DFT results

r2SCAN run on LuBN2 [I-42d] finished: net moment = 0.00 μB per atom
r2SCAN run on ThNiB4 [P4/mmm] finished: net moment = 0.00 μB per atom
PBE run on NiSSi [P213, no. 198] finished: net moment = 0.00 μB per atom
PBE0 run on F3LiMg [R-3, no. 148] finished: net moment = 0.00 μB per atom
r2SCAN run on O6SSc2 [I-42m, no. 121] finished: net moment = 0.00 μB per atom
r2SCAN run on CrO6Sr2W double perovskite [I4/m, no. 87] finished: net moment = 0.20 μB per atom
r2SCAN run on K2Cu8S7 [Imm2] finished: net moment = 0.00 μB per atom
r2SCAN run on CrH2K2O [Immm, no. 71] finished: net moment = 0.00 μB per atom
r²SCAN+U run on SrFe5NbO11 [P63mc] finished: net moment = 0.00 μB per atom
PBE run on Se3TaTl [P63mc, no. 186] finished: net moment = 0.00 μB per atom
r2SCAN run on AgCuMn2PbTe4 [Fmm2, no. 42] finished: net moment = 0.00 μB per atom
r²SCAN+rVV10 run on CuN3 [Cmcm] finished: net moment = 0.00 μB per atom